Crystal	Space group	System	Method	Remark	Result
NdPO4	P21/c	-	r2SCAN	-	upper limit of the phonon spectrum 1175 1/cm; maximum longitudinal phonon frequency at the Gamma point 1175 1/cm; mean phonon frequency 469 1/cm; Debye temperature from the mean phonon frequency 900 K; maximum phonon gap 302 1/cm; zero-point vibrational energy 87.3 meV per atom
rocksalt TiC	-	-	r2SCAN with spin–orbit coupling	The undoped crystal's own electrons and holes change the coefficient by 10 μV/K or more up to 10²¹ per cm³ at 300 K, up to 10²¹ at 600 K and up to 10²¹ at 900 K, and the second set's often at heavier doping and lower temperature too. Those values, of which some even have their sign reversed, hang on the overlap, and on giving electrons and holes the same relaxation time. r2SCAN can close a real gap. HSE06 gives these bands no gap	σ/τ (undoped, 300 K) 300 ×10¹⁸ per Ω m s; σ/τ (undoped, 600 K) 300 ×10¹⁸ per Ω m s; σ/τ (undoped, 900 K) 300 ×10¹⁸ per Ω m s
chalcopyrite LiAlTe2	-	-	r2SCAN+rVV10 and r2SCAN	signs depend on the cell's orientation	piezoelectric polarisation per unit strain, e14 0.05 C/m²; piezoelectric polarisation per unit strain, e36 0.09 C/m²
CaFeOSe	Pnma	-	r2SCAN	-	average self-force constant of Ca 95 N/m; average self-force constant of Fe 162 N/m; average self-force constant of O 178 N/m; average self-force constant of Se 94 N/m
Sr6BiAl(BO3)6	#148	-	r2SCAN	-	u_rms of B along c at 298 K 0.076 angstrom; root mean square atomic displacement (B, ⊥ c, 298 K) 0.080 angstrom; u_rms of O along c at 298 K 0.089 angstrom; root mean square atomic displacement (O, ⊥ c, 298 K) 0.098 angstrom
CuZn2F6	#14	at 300 K	r2SCAN	-	phononic part of the thermal conductivity 2.8 W/m·K; κ_lat without phonon-isotope scattering 2.8 W/m·K; lattice thermal conductivity including grain-boundary scattering (100 nm grains) 2.4 W/m·K; thermal diffusivity due to phonons 0.94 mm²/s; CV 2.95 MJ/(m³ K); heat-capacity-weighted relative anharmonic linewidth (% of phonon frequency) 5.2
Ir2Se3	#167	holes	r2SCAN with spin–orbit coupling	The undoped crystal's own electrons and holes change the coefficient by 10 μV/K or more up to 10¹⁸ per cm³ at 600 K and up to 10¹⁹ at 900 K, and the second set's often at heavier doping and lower temperature too. Those values hang on the gap, and on giving electrons and holes the same relaxation time. r2SCAN usually makes a gap too narrow. HSE06 gives these bands a gap of 1.07 eV	(PF/τ)_max (300 K) 20 ×10¹⁰ W/(m K² s); (PF/τ)_max (600 K) 42 ×10¹⁰ W/(m K² s); (PF/τ)_max (900 K) 57 ×10¹⁰ W/(m K² s)
Sr2Zr7O16	#148	-	HSE06	-	ε∞ 4.19; optical index n 2.05; n_max − n_min 0.038; optical reflectivity at photon energies below Eg 0.118; optical polarizability 39.2 Å³ per formula unit
C2H6N4O4PRb	#43	-	r2SCAN+rVV10	-	Rb-projected ⟨ωph⟩ 80 1/cm; C-projected ⟨ωph⟩ 998 1/cm; P-projected ⟨ωph⟩ 612 1/cm; O-projected ⟨ωph⟩ 490 1/cm; N-projected ⟨ωph⟩ 688 1/cm; H-projected ⟨ωph⟩ 1735 1/cm
beta-Ca2SiO4	#14	-	r2SCAN	-	Ca rms displacement from equilibrium along a, ⟨u_a²⟩^(1/2), at 298 K 0.087 angstrom; rms displacement u_rms of Ca along [010] at T = 298 K 0.075 angstrom; u_rms of Ca along c at 298 K 0.087 angstrom; Si rms displacement from equilibrium along a, ⟨u_a²⟩^(1/2), at 298 K 0.066 angstrom; rms displacement u_rms of Si along [010] at T = 298 K 0.062 angstrom; u_rms of Si along c at 298 K 0.069 angstrom
Y2As4O9	#2	-	r2SCAN	-	static dielectric constant ε0 11.8
LaAuGe	P63mc	-	r2SCAN	-	high-energy cut-off of the phonon spectrum 26 meV
MgPtO3	#161	CB electrons	r2SCAN with spin–orbit coupling	The undoped crystal's own electrons and holes change the coefficient by 10 μV/K or more up to 10¹⁸ per cm³ at 900 K, and the second set's often at heavier doping and lower temperature too. Those values hang on the gap, and on giving electrons and holes the same relaxation time. r2SCAN usually makes a gap too narrow. HSE06 gives these bands a gap of 2.71 eV	(PF/τ)_max (300 K) 30 ×10¹⁰ W/(m K² s); (PF/τ)_max (600 K) 60 ×10¹⁰ W/(m K² s); (PF/τ)_max (900 K) 77 ×10¹⁰ W/(m K² s)
La2SnSe4	#12	-	HSE06	-	ε∞ 7.85; optical index n 2.80; n_max − n_min 0.250; optical reflectivity at photon energies below Eg 0.225; optical polarizability 37.3 Å³ per formula unit
Ba3Cr2S6	#167	at 600 K	r2SCAN	-	intragrain lattice thermal conductivity along a for a grain size of 100 nm 0.77 W/m·K; single-grain lattice thermal conductivity κl (b axis, 100 nm grain) 0.77 W/m·K; κL along c in a single 100 nm grain 1.5 W/m·K
Ca2Pt2Ga	#15	-	r2SCAN	-	electron-phonon coupling strength 0.31; percentage of the electron-phonon coupling constant λ from the three lowest branches 14 %; superconducting critical temperature Tc 0.00 K; anisotropic Tc 0.00 K; phonon-enhanced Sommerfeld coefficient 5.3 mJ/(K² mol of formula units); N_↑(EF) + N_↓(EF) 0.35 per eV per atom